With DFT (PBEsol), we obtain for Li<sub>3</sub>VS<sub>3</sub>Se in R3m, rhombohedral an isotropic shear modulus μ (Hill approximation) of 5.67 GPa, a Hill-averaged Young's modulus of 14.68 GPa, a single-crystal elastic constant C11 of 20.07 GPa, a single-crystal elastic constant C12 of 6.59 GPa and a single-crystal elastic constant C13 of 9.82 GPa.
Calculations on barium calcium phosphide (BaCa<sub>2</sub>P<sub>2</sub>) in P-3m1, trigonal (+1.5% [11-20] uniaxial strain) with r2SCANh yield a computed bandgap energy of 2.28 eV.
Calculations on antiperovskite Ni<sub>3</sub>InC with DFT (PBEsol) yield a density of electronic states g(E) within roughly 0.2 eV on either side of the Fermi level of 0.440 states/eV per atom, an isotropic shear modulus μ (Hill approximation) of 77.34 GPa, a Hill-averaged Young's modulus of 207.0 GPa, a single-crystal elastic constant C11 of 359.9 GPa, a single-crystal elastic constant C12 of 139.6 GPa and a single-crystal elastic constant C44 of 60.86 GPa.
With BEEF-vdW, we obtain for Na2Mg2SbAs in P4/nmm (2 + 2 superlattice) an E<sub>f</sub> of -0.55 eV/atom.
Calculations on Ga2Al3P4As in Imm2 (at 8 GPa) with RS-DDH yield a computed bandgap energy of 2.04 eV.
Calculations on CdBe<sub>5</sub>S<sub>5</sub>Se in P3m1, trigonal with r2SCAN-L yield an atomic volume of 16.4 Å³/atom.
Calculations on Rb<sub>2</sub>AsF<sub>5</sub> in I4mm, tetragonal (fixed Cs<sub>2</sub>AsF<sub>5</sub> cell) with HSE06 hybrid DFT yield a lowest zone-center optical phonon frequency (negative if imaginary) of -29.37 cm-1.
With PET-OMAD-S (machine-learned potential), we obtain for zinc-blende CdSe in F-43m, cubic (-1.2% equibiaxial strain in (110)) a ΔE vs. the undeformed cell of 1.772 meV per atom and a mean in-plane stress (negative in compression) of -0.856 GPa.
With DFT (PBEsol), we obtain for lutetium aluminum silicide (LuAl<sub>2</sub>Si<sub>2</sub>) in P-3m1, trigonal (+1.6% equibiaxial strain in (0001)) an atomic volume of 19.2 Å³/atom.
With HSE06+D3(BJ), we obtain for ZrNb₂ReS₈ in P3m1 (biaxial ε_∥ = -0.8%, (0001) plane) (remark: doubtful) a ΔE vs. the undeformed cell of 1.905 meV per atom and a mean in-plane stress (negative in compression) of -2.097 GPa.
With DFT-LDA, we obtain for intermetallic YAg in Pm-3m, cubic a density of electronic states g(E) within roughly 0.4 eV on either side of the Fermi level of 0.802 states/eV per atom.
With OFR2, we obtain for barium strontium platinum germanide (BaSrPt<sub>2</sub>Ge<sub>6</sub>) in Amm2, orthorhombic an E<sub>f</sub> of -0.66 eV/atom.
With DFT (PBEsol), we obtain for strontium palladium telluride (SrPdTe) in F-43m, cubic a lowest zone-center optical phonon frequency (negative if imaginary) of 85.42 cm-1.
With r2SCAN meta-GGA, we obtain for FeGa2Si in P63/mmc (-3.6% biaxial strain in the (0001) plane) a density of electronic states g(E) within roughly 0.2 eV on either side of the Fermi level of 0.399 states/eV per atom, a ΔE vs. the undeformed cell of 46.41 meV per atom and a mean in-plane stress (negative in compression) of -16.55 GPa.
With r2SCAN meta-GGA, we obtain for Fe<sub>6</sub>Ni<sub>3</sub>SiGe<sub>2</sub> in Imm2, orthorhombic a net magnetization of 1.37 Bohr magnetons per atom.
With PET-OMAD-S (machine-learned potential), we obtain for CdAs2 in I4122 (-0.8% uniaxial strain along [001]) a ΔE vs. the undeformed cell of 0.230 meV per atom and a σ<sub>uniaxial</sub> (tensile > 0) of -0.383 GPa.